Simulation summary

formula; symmetry; case; theory; remark; result
NbO2F; P4mm; -; r2SCAN meta-GGA; -; net magnetic moment μ 0.0 Bohr magnetons per atom
V2OS2; I4/mmm; -; r2SCAN+D4; -; net magnetic moment μ 0.0 Bohr magnetons per atom
YAgO2; R-3m; -; r2SCAN meta-GGA; -; calculated band gap 2.9 eV
YBeBO4; I-4; -; r2SCAN meta-GGA; -; "crystallographic density D_x 4.28 g cm⁻³; energy above the convex hull of competing phases 122 meV per atom; atomization energy per atom 6.78 eV/atom"
Mg3V2O5; C2/m; -; HSE06 hybrid DFT; -; calculated band gap 3.1 eV
CsCuPoTe3; P2_12_12_1; -; r2SCAN+rVV10; -; "modulus of elasticity in shear 12 GPa; elastic modulus 29 GPa"
WO2I2; C2/c; -; r2SCAN+D4; -; net magnetic moment μ 0.0 Bohr magnetons per atom
K4Ti5(CN2)10; C2/m; -; r2SCAN meta-GGA; -; "energy above the convex hull of competing phases 181 meV per atom; density of states at the Fermi level 0.26 per eV per atom"
ordered BeTe0.5Se0.5; Pna2_1; -; r2SCAN+rVV10; -; calculated band gap 3.0 eV
CaMg5Bi3; P-3m1; -; r2SCAN meta-GGA; -; E_form -0.5 eV/atom
Tl2GeS3; Cmc2_1; -; r2SCAN meta-GGA; -; net magnetic moment μ 0.0 Bohr magnetons per atom
Mn4O5(OH)3; P1; -; r2SCAN+U; -; "maximum on-site magnetic moment 3.33 Bohr magnetons; magnetization 0.00 T; FM stabilisation energy against the most favourable competing order -8 meV per magnetic atom"
Co7PtB; F-43m; double counting: fixed, bands: pbesol, kelvin: 600; PBEsol+DMFT at 600 K with a fixed double counting, paramagnetic; -; "DMFT spectral gap in the paramagnetic state 0.0 eV; DMFT mass enhancement 2.25; DMFT Sommerfeld coefficient per mole of formula units 146.0 mJ/(mol K²); DMFT long-time local moment along one axis in the paramagnetic state, maximum over sites 1.32 Bohr magnetons; largest single-axis instantaneous local moment from dynamical mean-field theory 1.81 Bohr magnetons"
Mn7Ge3; I4/mmm; -; r2SCAN+rVV10; -; volume 14 Å3/atom
CoNi2Cu2; R-3m; -; r2SCAN meta-GGA; -; volume 11 Å3/atom
Dy2PdGeO6; C2/c; -; r2SCAN meta-GGA; 4f moments left out; net magnetic moment μ 0.0 Bohr magnetons per atom
Al2MoTe4; P2_1/m; -; r2SCAN+rVV10; -; volume 33 Å3/atom
YAg2ScO4; P2/c; -; r2SCAN meta-GGA; -; volume 15 Å3/atom
BaLa5Ir3; Pnma; -; PET-OMat, harmonic, on a structure that the potential relaxed and DFT didn't; -; "frequency of the softest zone-centre optic mode with a machine-learning interatomic potential (negative when imaginary) 17 cm^-1; highest Γ-point phonon frequency without LO-TO splitting (machine-learning potential) 142 cm^-1; phonon ω_min over cell-doubling q (ML potential, < 0 if imaginary) 11 cm^-1; wavenumber of the largest imaginary mode from a machine-learned force field (written as negative, 0 if absent) 0 cm^-1; upper limit of the phonon spectrum predicted by an ML potential 142 cm^-1; MLIP-predicted mean phonon wavenumber 83 cm^-1"
TmFePt6 (112) surface; P4/mmm; -; r2SCAN meta-GGA; -; work function Φ 4.9 eV
PdZnP2; Pca21; -; r2SCAN meta-GGA; -; "crystallographic density D_x 5.93 g cm⁻³; energy above the convex hull of competing phases 208 meV per atom; atomization energy per atom 3.34 eV/atom; density of states at the Fermi level 0.10 per eV per atom"
Sn3O5; P2_1/c; -; r2SCAN+rVV10; -; E_form -1.8 eV/atom
RbAgF3; Pm-3m; (310) surface; r2SCAN meta-GGA; -; work function Φ 5.7 eV
RuIr2O7; C222_1; -; r2SCAN+rVV10; -; "crystallographic density D_x 9.51 g cm⁻³; atomization energy per atom 5.11 eV/atom; density of states at the Fermi level 0.473 per eV per atom"